First-principles data

[11̄0]-axis Σ11 (113) symmetric tilt CSL boundary with carbon solute atoms in body-centred cubic molybdenum, interstitially segregated, 1.01 solute atoms per square nanometre | PBEsol + Landauer transport (remark: the same calculation in r2SCAN missed its lab check on pure metals' clean boundaries; may not be converged) | segregation-induced change in GB specific resistance -0.026 fΩ m² | resistance–area product (RA) 0.791 fΩ m² | 1 − T̄ (T̄ = mean electron transmission probability) 49.9 % | G/A (Landauer) 0.6311 ×10¹⁵ S/m²
interstitial oxygen at an asymmetric 77° grain boundary in hexagonal close-packed ruthenium, boundary planes (9 5̄ 4̄ 3̄)/(3̄ 8 5̄ 7̄), site 3 of 116, sorted from most to least stable with an ML potential, 1.09 solute atoms nm⁻² | PBEsol + Landauer transport (remark: the same calculation in r2SCAN missed its lab check on pure metals' clean boundaries) | segregation-induced change in GB specific resistance 0.052 fΩ m² | resistance–area product (RA) 0.758 fΩ m² | average reflection probability R for electrons incident from the (9 5̄ 4̄ 3̄) grain 52.8 % | average reflection probability R for electrons incident from the (3̄ 8 5̄ 7̄) grain 56.3 % | G/A (Landauer) 0.7197 ×10¹⁵ S/m²